Calculated properties

Compound, Space group, Method, Remark, Formation energy per atom [eV/atom]
NpNi2Ge2, No. 139, rVV10, not the ground state, -0.39